Calculated properties

Compound; Symmetry; System; Functional; Mean atomic volume [A^3/atom]
CaHoV2O6; Pc; -; PBE+U; 11
orthorhombic intermetallic IrCo5; #65; -3% axial strain in the [100] direction; MACE-MPA-0 (machine-learned potential); 12
Ga8As5Sb3; Cm; +1.5% uniaxial strain along [001]; DFT-PBE; 26
trigonal MoSSe; #164; -; DFT (LDA); 18